First-principles data

| Compound | Symmetry | Method | Result |
|---|---|---|---|
| copper silver phosphide Cu2AgP2 | P-1 | r²SCAN+rVV10 | crystal density 6.43 g/cm^3; decomposition energy ΔEd (compound minus competing phases) 75 meV atom⁻¹; cohesive energy of the solid 3.74 eV per atom; total DOS at the Fermi energy 0.19 per eV per atom |
| bismuth nickel sulfide Bi2Ni2S5 | P3 | r²SCAN+rVV10 | crystal density 6.08 g/cm^3; decomposition energy ΔEd (compound minus competing phases) 61 meV atom⁻¹; cohesive energy of the solid 3.78 eV per atom; total DOS at the Fermi energy 0.09 per eV per atom |
| HfSiF8 | Pca2_1 | r²SCAN+rVV10 | crystal density 4.73 g/cm^3; decomposition energy ΔEd (compound minus competing phases) 27 meV atom⁻¹; cohesive energy of the solid 5.59 eV per atom |
| strontium indium aluminum oxide SrInAlO4 | Pnma | r2SCAN | crystal density 4.78 g/cm^3; decomposition energy ΔEd (compound minus competing phases) 40 meV atom⁻¹; cohesive energy of the solid 5.48 eV per atom |
| Al2CN | R-3m | r2SCAN | crystal density 3.23 g/cm^3; cohesive energy of the solid 5.45 eV per atom |
| CuFeSc2O5 | Pna21 | r²SCAN+U | crystal density 4.65 g/cm^3; decomposition energy ΔEd (compound minus competing phases) 105 meV atom⁻¹ |
| scandium magnesium titanium antimonide ScMg3TiSb4 | P3 | r²SCAN+rVV10 | crystal density 4.71 g/cm^3; decomposition energy ΔEd (compound minus competing phases) 60 meV atom⁻¹; cohesive energy of the solid 3.46 eV per atom; total DOS at the Fermi energy 0.20 per eV per atom |
| Sc2Si2N4Se | P2_1 | r²SCAN+rVV10 | crystal density 4.06 g/cm^3; decomposition energy ΔEd (compound minus competing phases) 187 meV atom⁻¹; cohesive energy of the solid 5.98 eV per atom |